DFT results

formula	symmetry	system	method	result
AlAsSSe3	P1, #1	uniaxial [010] strain of +1.6%	OFR2	energy difference ΔE with respect to the unstrained lattice 0.201 meV/atom; stress along the uniaxial loading direction (positive for tension) 0.235 GPa
B2AsSb	R3m, #160	at the lattice parameters of B2PSb	PBEsol	hole effective mass mh* harmonically averaged over directions 0.243 m₀; polycrystalline shear modulus in the Voigt-Reuss-Hill approximation 110.4 GPa; E_Hill 268.5 GPa; c11 316.6 GPa; c12 82.59 GPa
KLaTi2O6	Fm-3m, #225	-	PBEsol+U	theoretical direct band gap 2.117 eV
NaBiW2O8	C2/m	-	r2SCAN	atomic volume 13.4 Å3/atom
Cr6NiPt	Pm-3, #200	-	PET-OMat-S (machine-learned potential)	polycrystalline shear modulus in the Voigt-Reuss-Hill approximation 70.34 GPa; E_Hill 188.8 GPa; c11 340.3 GPa; c12 129.4 GPa; c44 53.35 GPa; νH 0.342
CoCu4Al2	R-3m, #166	-	AM05	density of states N(E) averaged over approximately EF ± 0.2 eV 0.487 states/eV per atom; spin polarization ratio near the Fermi energy -12.07 %; largest on-site spin moment 0.612 μ_B
TiSn3S8	R-3m	+1% biaxial strain in the (11-20) plane	MACE-MPA-0 (machine-learned potential)	energy difference ΔE with respect to the unstrained lattice 1.353 meV/atom; average in-plane normal stress (+ tensile, − compressive) 0.924 GPa
Ra2LaOsO6	Fm-3m, #225	under biaxial strain of +2% in the (001) plane	r2SCAN	magnetic moment per atom 0.30 μ_B/atom
AgCN (silver cyanide)	R3m, #160	-	rVV10	atomic volume 17.8 Å3/atom
Ga5Al3Te3Se5	P3m1, #156	under 0.5 GPa	GW (G0W0 from r2SCAN)	theoretical direct band gap 1.700 eV
Al2TaNbO8	P2, #3	-	PBEsol	median of the energy distribution of optical transitions 8.064 eV
Ta12Cu3Ni	I4/mmm	-	PBEsol	density of states N(E) averaged over approximately EF ± 0.4 eV 0.852 states/eV per atom